First-principles data

Formula & Space group & System & experimental value & Method & Remark & Result \\
\hline
Ce2HfO6 & Immm & - & - & revPBE & doubtful: it includes the strain energy of another functional's geometry & energy relative to the P-3m1 structure 8.23 meV/atom \\
GaSe & - & 2D slab & - & PBE & - & lowest optical phonon at the zone centre (negative if imaginary) 54.25 cm⁻¹ \\
SSeW & - & 2D slab, biaxial strain ε$_{∥}$ = +1.6% & - & r²SCAN & - & lowest optical phonon at the zone centre (negative if imaginary) 200.2 cm⁻¹ \\
orthorhombic O$_{6}$PbRu$_{2}$Sr & Imm2, no. 44 & constrained to the BaSrRu$_{2}$O$_{6}$ lattice & - & r²SCAN & - & density of states within about 0.2 eV of the Fermi level 0.292 states/eV per atom; spin polarisation near the Fermi level -92.19 %; largest spin moment on one atom 1.450 μB \\
Hf4Se3S3Te2 & - & sheet, on the lattice of Pt4Se3S3Te2 & - & PBE & - & calculated band gap 0.00 eV \\
monoclinic NbO$_{5}$Ta & C2/m, no. 12 & -2% [010] uniaxial strain & - & PET-OMat-S (machine-learned potential) & - & volume 14.1 Å³ per atom \\
Al2GaAs3 & I-4m2 & - & - & PBE+D3 & - & calculated band gap 1.21 eV \\
hexagonal B$_{2}$Mn & P6/mmm, no. 191 & - & ordered moment 2.6 μB (for Mn, 77 K) & PBEsol & - & density of states within about 0.4 eV of the Fermi level 0.272 states/eV per atom; largest spin moment on one atom 2.172 μB \\